{"compound": "intermetallic La2Ni3Zn2", "space_group": "C2/m, No. 12", "method": "DFT-r2SCAN", "avg. Bader charge (La) [e]": 1.35, "avg. Bader charge (Ni) [e]": -0.73, "avg. Bader charge (Zn) [e]": -0.26}
{"compound": "Cs2KSnF8", "space_group": "P2/m", "method": "DFT-r2SCAN", "avg. Bader charge (Cs) [e]": 0.94, "avg. Bader charge (K) [e]": 0.92, "avg. Bader charge (Sn) [e]": 2.83, "avg. Bader charge (F) [e]": -0.70}
{"compound": "intermetallic Sr6Pd3Au", "space_group": "P21/m, No. 11", "method": "DFT-r2SCAN", "avg. Bader charge (Sr) [e]": 1.16, "avg. Bader charge (Pd) [e]": -1.78, "avg. Bader charge (Au) [e]": -1.64}
{"compound": "Tl2PdICl3", "space_group": "Amm2, No. 38", "method": "r²SCAN+rVV10", "avg. Bader charge (Tl) [e]": 0.73, "avg. Bader charge (Pd) [e]": 0.52, "avg. Bader charge (I) [e]": -0.29, "avg. Bader charge (Cl) [e]": -0.56}
{"compound": "Sc5SiSe5", "space_group": "C2/m", "method": "DFT-r2SCAN", "avg. Bader charge (Sc) [e]": 1.69, "avg. Bader charge (Si) [e]": -1.89, "avg. Bader charge (Se) [e]": -1.31}
{"compound": "intermetallic GdCu5", "space_group": "F-43m, No. 216", "method": "DFT-r2SCAN", "avg. Bader charge (Gd) [e]": 1.47, "avg. Bader charge (Cu) [e]": -0.29}
{"compound": "Sc12Co5Te (scandium cobalt telluride)", "space_group": "Immm, No. 71", "method": "DFT-r2SCAN", "avg. Bader charge (Sc) [e]": 1.20, "avg. Bader charge (Co) [e]": -2.53, "avg. Bader charge (Te) [e]": -1.79}
{"compound": "BaYFe2O5 (barium yttrium iron oxide)", "space_group": "P4/mmm, No. 123", "method": "r²SCAN+U", "avg. Bader charge (Ba) [e]": 1.56, "avg. Bader charge (Y) [e]": 2.23, "avg. Bader charge (Fe) [e]": 1.59, "avg. Bader charge (O) [e]": -1.39}
{"compound": "C7H11ClN2OS", "space_group": "C2, No. 5", "method": "r²SCAN+rVV10", "avg. Bader charge (C) [e]": 0.38, "avg. Bader charge (H) [e]": 0.15, "avg. Bader charge (O) [e]": -1.18, "avg. Bader charge (N) [e]": -1.32, "avg. Bader charge (S) [e]": 0.33, "avg. Bader charge (Cl) [e]": -0.78}
{"compound": "Cs3Y2BiTe6 (cesium yttrium bismuth telluride)", "space_group": "C2/m, No. 12", "method": "r²SCAN+rVV10", "avg. Bader charge (Cs) [e]": 0.75, "avg. Bader charge (Y) [e]": 1.89, "avg. Bader charge (Bi) [e]": 0.92, "avg. Bader charge (Te) [e]": -1.16}
{"compound": "intermetallic Ni3Rh3Pt2", "space_group": "Pmmm, No. 47", "method": "DFT-r2SCAN", "avg. Bader charge (Ni) [e]": 0.34, "avg. Bader charge (Rh) [e]": 0.00, "avg. Bader charge (Pt) [e]": -0.50}
{"compound": "SrInGaF6 (strontium indium gallium fluoride)", "space_group": "P312, No. 149", "method": "DFT-r2SCAN", "avg. Bader charge (Sr) [e]": 1.73, "avg. Bader charge (In) [e]": 0.97, "avg. Bader charge (Ga) [e]": 2.18, "avg. Bader charge (F) [e]": -0.81}
{"compound": "Li8AmO6 (lithium americium oxide)", "space_group": "R-3, No. 148", "method": "DFT-r2SCAN", "avg. Bader charge (Li) [e]": 0.88, "avg. Bader charge (Am) [e]": 2.22, "avg. Bader charge (O) [e]": -1.54}
{"compound": "C18H18O2S2", "space_group": "P21/c, No. 14", "method": "r²SCAN+rVV10", "avg. Bader charge (C) [e]": 0.08, "avg. Bader charge (H) [e]": 0.05, "avg. Bader charge (O) [e]": -1.19, "avg. Bader charge (S) [e]": 0.03}
{"compound": "intermetallic Sr3Zn3Al", "space_group": "C2/m, No. 12", "method": "DFT-r2SCAN", "avg. Bader charge (Sr) [e]": 1.25, "avg. Bader charge (Zn) [e]": -1.18, "avg. Bader charge (Al) [e]": -0.22}
{"compound": "intermetallic FePt6Ga", "space_group": "P4/mmm, No. 123", "method": "DFT-r2SCAN", "avg. Bader charge (Fe) [e]": 1.07, "avg. Bader charge (Pt) [e]": -0.34, "avg. Bader charge (Ga) [e]": 0.98}